Simulation summary

r²SCAN predicts that the IrTiSi<sub>2</sub>(110) surface (Pmc2<sub>1</sub>, No. 26) (film thickness 8.9 Å) has an electronic density of states near the Fermi level (within about 0.2 eV) of 0.415 states/eV per atom.

GGA-PBEsol predicts that the MnP-type palladium monogermanide(001) surface (Pnma, No. 62) (film thickness 9.3 Å) has an electronic density of states near the Fermi level (within about 0.2 eV) of 0.496 states/eV per atom.